{"compound": "Rb8Na16Sb8TeSe31", "space_group": "Cm", "system": "(11-1) facet", "method": "DFT-r2SCAN", "surface energy [J/m2]": 0.26}
{"compound": "Ag2CdZn", "space_group": "P4/mmm", "system": "(103) surface", "method": "r2SCAN+rVV10", "surface energy [J/m2]": 1.21}